First-principles data

La3HgO2 [Immm]
functional: r2SCAN
theoretical band gap: 0.00 eV

Li2MgSiS4 [Pmn21]
functional: r2SCAN+rVV10
theoretical band gap: 3.76 eV

InAlTe3 [Cc]
functional: HSE06
theoretical band gap: 1.61 eV

Nd6TaO12 [P-1]
functional: HSE06
remark: 4f levels left out
theoretical band gap: 1.70 eV

Zr2AsS [R3m]
functional: r2SCAN
theoretical band gap: 0.00 eV

Cs2Pd3S4 [Fmmm]
functional: DD-r2SCANH with spin-orbit coupling
theoretical band gap: 2.63 eV

Pb3CdSe4 [R-3m]
functional: HSE06
theoretical band gap: 0.90 eV

TaRhSn [F-43m]
functional: HSE06
theoretical band gap: 1.63 eV